First-principles data

- VHfTi2Ge2 (P-4m2): PBEsol formation energy from the elements -0.53 eV per atom
- IrNbW2 (Ama2): PET-OMAD-S (machine-learned potential) formation energy from the elements -0.16 eV per atom
- CdB2SiO6 (R-3): MACE-MPA-0 (machine-learned potential) formation energy from the elements -2.39 eV per atom
- Zn3BeTe4 (P3m1): PBEsol formation energy from the elements -0.36 eV per atom
- Ag2Pd2Ni (P2/m): SevenNet-0 (machine-learned potential) formation energy from the elements 0.03 eV per atom
- GaAgZr6 (Pm-3): PBEsol formation energy from the elements -0.23 eV per atom
- AlInSc2N4 (R-3m): PBEsol formation energy from the elements -1.26 eV per atom
- RhYLiSb (F-43m): TM formation energy from the elements -0.88 eV per atom